First-principles data

According to r2SCAN+rVV10, HfCp(NMe2)3 adsorbed on fluorinated rutile SnO2(110), with 4.7 terminal F and 4.7 bridging F per nm² (coverage 0.78 per nm², intact) (remark: not checked against measurements; the gap nearly closes, so it's sensitive to the cell and method; depends on the slab's thickness; at best metastable, as a reacted form is lower in r2SCAN+rVV10) has an adsorption energy (negative if bound) of -1.90 eV.
At the optB88-vdW//rev-vdW-DF2 level, CH₃ adsorbed on the (0001) face of ruthenium already covered with 1.3 cyclopentadienyl ligands per square nanometer (surface cell area 1.59 nm²) (remark: the same calculation in rev-vdW-DF2 missed its lab check on clean surfaces) shows an adsorption energy (negative if bound) of -2.25 eV.
At the rev-vdW-DF2 level, the ethanethiol/Nb(110) adsorption system with a bare substrate surface (not dissociated, surface concentration 0.81E14 cm-2) (remark: the same calculation in r2SCAN+rVV10 missed its lab check; at best metastable, as a reacted form is lower in r2SCAN+rVV10) shows an adsorption energy (negative if bound) of -1.60 eV.
According to r2SCAN+rVV10//rev-vdW-DF2, Mo((CH3)3CN)2Cl2 adsorbed on Mo(110) precovered with 11.4 Si per nm² (1.75 nm² cell) (remark: the same calculation in rev-vdW-DF2 missed its lab check on clean surfaces; the surface itself rearranges; an adsorbed state may be short-lived) has an adsorption energy (negative if bound) of -3.04 eV.
According to RPBE//rev-vdW-DF2, Co(acac)3 adsorbed on Co/Si-terminated CoSi(100) precovered with 10.2 H per nm² (1.56 nm² cell, acac: acetylacetonate) (remark: the same calculation in rev-vdW-DF2 missed its lab check on clean surfaces) has an adsorption energy (negative if bound) of 0.40 eV.
At the rev-vdW-DF2//r2SCAN+rVV10 level, pyridine adsorbed on GaN(0001), with three F for every four top Ga atoms (not dissociated, surface concentration 0.95E14 cm-2) (remark: not checked against measurements; the slab has an unscreened polarization field; a bond of the surface opens) shows an adsorption energy (negative if bound) of -1.88 eV.
According to HSE06-D3//r2SCAN+rVV10, SiBr4 adsorbed on Si(111), with one H on each top Si atom (coverage 0.87 per nm², intact) (remark: not checked against measurements) has an adsorption energy (negative if bound) of -0.54 eV.
According to rev-vdW-DF2, SiH2Cl2 adsorbed on Ru/Si-terminated CsCl-type RuSi(110) precovered with 16.5 Ru per nm² (surface cell area 0.97 nm²) (remark: this method missed its lab check on clean surfaces; the program warned about an electronic state; an adsorbed state may be short-lived; it may split as it lands) has an adsorption energy (negative if bound) of -0.77 eV.
According to optB88-vdW//rev-vdW-DF2, SiHCl₃ on CO-covered, Si-terminated NiSi₂(111) (CO coverage 7.8 nm⁻²) (surface cell area 1.15 nm²) (remark: the same calculation in rev-vdW-DF2 missed its lab check on clean surfaces; the surface itself rearranges; the layer rearranges into a lower form than its reference; the layer is metastable) has an adsorption energy (negative if bound) of -0.59 eV and a change in adsorption energy from the clean surface (positive if weaker) of -0.08 eV.
According to rev-vdW-DF2, CH₃* on Al/Rh-terminated RhAl(110) precovered with 3.0 PF₃/nm² (surface cell area 1.01 nm²) (remark: this method missed its lab check on clean surfaces) has an adsorption energy (negative if bound) of -1.94 eV and a change in adsorption energy from the clean surface (positive if weaker) of -0.02 eV.
According to ωB97M-V//r2SCAN+rVV10, SiMe3(NMe2) adsorbed on fluorinated α-Al2O3(1-102), with 8.2 terminal F and 8.2 bridging F per nm² (coverage 0.82 per nm², intact) (remark: not checked against measurements; the surface is metastable, as it has a lower form; a bond of the surface opens) has an adsorption energy (negative if bound) of -2.31 eV.
At the optB88-vdW//rev-vdW-DF2 level, Rh(MeCp)(chd) adsorbed on Rh(211) precovered with 7.3 CO per nm² (1.78 nm² cell, chd: 1,3-cyclohexadiene) (remark: the same calculation in rev-vdW-DF2 missed its lab check on clean surfaces) shows an adsorption energy (negative if bound) of -2.57 eV.
According to rev-vdW-DF2, atomic Cl coadsorbed with a pre-existing O adlayer (11.8 atoms nm⁻²) on Si-terminated Mo₃Si(110) (surface cell area 1.35 nm²) (remark: this method missed its lab check on clean surfaces; the surface itself rearranges; the layer has a lower arrangement that the search missed) has an adsorption energy (negative if bound) of -3.43 eV.
According to HSE06-D3//r2SCAN+rVV10, Ta(NtBu)(NEt2)3 adsorbed on hydroxylated β-Ga2O3(010), with 5.8 terminal OH and 5.8 bridging OH per nm² (not dissociated, surface concentration 0.49E14 cm-2) (remark: not checked against measurements; at best metastable, as a reacted form is lower in r2SCAN+rVV10) has an adsorption energy (negative if bound) of -1.30 eV.
According to optB88-vdW//rev-vdW-DF2, HCOOH on Ir(111) with 7.8 preadsorbed Cl atoms per nm² (surface cell area 1.03 nm²) (remark: the same calculation in rev-vdW-DF2 missed its lab check on clean surfaces; the search may have missed a lower arrangement of the layer) has an adsorption energy (negative if bound) of -0.36 eV.
According to r2SCAN+rVV10, BCl₃ on the bare RuO₂(110) surface (not dissociated, surface concentration 0.85E14 cm-2) (remark: this method missed its lab check; the slab's magnetism is unchecked; the slab's magnetism is probably much exaggerated; at best metastable, as a reacted form is lower in r2SCAN+rVV10) has an adsorption energy (negative if bound) of -1.71 eV.